Computed values

(1 1 0)-oriented ZnNaK2F6 surface (Fm-3m), 5.9 Å thick layer | HSE06 (remark: doubtful: it includes the strain energy of another functional's geometry) | surface energy 0.37 J/m^2